* H₃O⁺-promoted hydrolysis of the Si–F bond of Si(OH)₃-F in aqueous acid, no further explicit waters, etchant at 1 mol/L, associative path: LC-ωPBE-D3(BJ)/SMD//B3LYP-D4 (remark: this method missed its lab check; the change with temperature is unreliable; with so few waters the barrier may be far off) log10(k_Eyring/s⁻¹) per bond at 80 °C with 1 mol/L etchant -8.4, log10(k_Eyring/s⁻¹) per bond at 160 °C with 1 mol/L etchant -5.6